Ba3GaO4F in I4/mcm was studied in PBEsol, where its lowest q = 0 optical phonon frequency ν_opt (minus sign if imaginary) equals 37.26 1/cm, its average ε∞ equals 3.981, its zero-frequency electronic refractive index (directional average) equals 1.995 and its linear birefringence (e-ray index minus o-ray index) equals 0.008. Within r2SCAN, orthorhombic Mg2Pd2Al in Immm (uniaxial [001] strain of +0.5%) is found to have a lowest q = 0 optical phonon frequency ν_opt (minus sign if imaginary) of 82.99 1/cm. orthorhombic RbAgNa2SeS in Imm2 was studied in r2SCAN, where its lowest q = 0 optical phonon frequency ν_opt (minus sign if imaginary) equals -68.51 1/cm. Within LDA, ZnBiBr in Cmcm (on the lattice of ZnBiI) is found to have a lowest q = 0 optical phonon frequency ν_opt (minus sign if imaginary) of 19.14 1/cm. rhombohedral ThOHCl in R-3m was studied in SevenNet-0+D3(BJ) (machine-learned potential), where its lowest q = 0 optical phonon frequency ν_opt (minus sign if imaginary) equals 62.11 1/cm. Within PET-OMat-S (machine-learned potential), infinite-layer LaNiO2 (-0.8% biaxial strain parallel to (001)) is found to have a lowest q = 0 optical phonon frequency ν_opt (minus sign if imaginary) of -62.86 1/cm. Within PBEsol, tetragonal YAu2Si2 in I4/mmm (strained +4.5% in shear between [110] and [001]) is found to have a lowest q = 0 optical phonon frequency ν_opt (minus sign if imaginary) of 52.68 1/cm. Within r2SCAN, NiAs-type ScTe (+2% axial strain along [1-100] at fixed cross-section) is found to have a lowest q = 0 optical phonon frequency ν_opt (minus sign if imaginary) of 115.6 1/cm. Al5P4As in Imm2 (at 2 GPa) was studied in r2SCAN, where its lowest q = 0 optical phonon frequency ν_opt (minus sign if imaginary) equals 94.68 1/cm, its directionally averaged lattice thermal conductivity κL at 300 K equals 51.03 W/(m K) and its lattice thermal conductivity (κxx + κyy + κzz)/3 at 300 K with one isotope per element equals 51.03 W/(m K). cubic La2CuGe in Fm-3m was studied in SevenNet-l3i5 (machine-learned potential), where its lowest q = 0 optical phonon frequency ν_opt (minus sign if imaginary) equals 54.16 1/cm. Within HSEsol, LiGaSeS in I212121 (+1.5% biaxial strain in the (001) plane) is found to have a lowest q = 0 optical phonon frequency ν_opt (minus sign if imaginary) of 89.82 1/cm. Within PBEsol, CrB-type CaSi (uniaxial [100] strain of -2%) is found to have a lowest q = 0 optical phonon frequency ν_opt (minus sign if imaginary) of 157.3 1/cm, a λep of 0.257 and an average distance an electron travels between collisions at 300 K of 9.125 nm. FeMn3B2 in Fmm2 (+1% biaxial strain in the (001) plane) was studied in PBEsol, where its lowest q = 0 optical phonon frequency ν_opt (minus sign if imaginary) equals 248.2 1/cm. tetragonal MgS in P4_2/mnm (+1% biaxial strain parallel to (110)) was studied in r2SCAN, where its lowest q = 0 optical phonon frequency ν_opt (minus sign if imaginary) equals 62.27 1/cm, its directionally averaged lattice thermal conductivity κL at 300 K equals 21.41 W/(m K), its κ_lat ⊥ c at 300 K equals 18.71 W/(m K), its c-axis lattice thermal conductivity at 300 K equals 26.82 W/(m K) and its lattice thermal conductivity (κxx + κyy + κzz)/3 at 300 K with one isotope per element equals 22.19 W/(m K). Within PBEsol, tetragonal Ba3Ti2S6 in I4/mmm (+0.5% biaxial strain parallel to (001)) is found to have a lowest q = 0 optical phonon frequency ν_opt (minus sign if imaginary) of 48.82 1/cm. SnSTe in P63mc (+2% uniaxial strain along [1-100]) was studied in r2SCAN+D3(BJ), where its lowest q = 0 optical phonon frequency ν_opt (minus sign if imaginary) equals 24.38 1/cm. orthorhombic MgHg2Te3 in Imm2 was studied in LDA, where its lowest q = 0 optical phonon frequency ν_opt (minus sign if imaginary) equals 24.24 1/cm. tetragonal SrZn2GaSi in I4mm was studied in HSE12s, where its lowest q = 0 optical phonon frequency ν_opt (minus sign if imaginary) equals 89.88 1/cm. Within SevenNet-0 (machine-learned potential), rhombohedral Ga4AlP2Bi3 in R3m is found to have a lowest q = 0 optical phonon frequency ν_opt (minus sign if imaginary) of 24.21 1/cm. orthorhombic CaAg3Ga2 in Cmmm (-2% biaxial strain parallel to (001)) was studied in PBEsol, where its lowest q = 0 optical phonon frequency ν_opt (minus sign if imaginary) equals 44.20 1/cm. Within PET-OMat-S (machine-learned potential), orthorhombic LaCaNiCu in Amm2 is found to have a lowest q = 0 optical phonon frequency ν_opt (minus sign if imaginary) of 83.17 1/cm. Within r2SCAN, cubic Ti3AuN in Pm-3m (+3% biaxial strain parallel to (001), zero out-of-plane strain) is found to have a lowest q = 0 optical phonon frequency ν_opt (minus sign if imaginary) of 113.4 1/cm. monoclinic LiSeAsS in Pm was studied in PBEsol, where its lowest q = 0 optical phonon frequency ν_opt (minus sign if imaginary) equals 97.50 1/cm. Within PET-OMat-S (machine-learned potential), orthorhombic V2TaSn in Cmcm (-1.5% biaxial strain parallel to (001)) is found to have a lowest q = 0 optical phonon frequency ν_opt (minus sign if imaginary) of 86.32 1/cm.